First-principles data

When cadmium manganese oxide (CdMn<sub>2</sub>O<sub>4</sub>) (space group Imma) is calculated with PET-OMat-S (machine-learned potential) (remark: without LO-TO splitting), the highest optical phonon frequency at Γ is 510 cm⁻¹.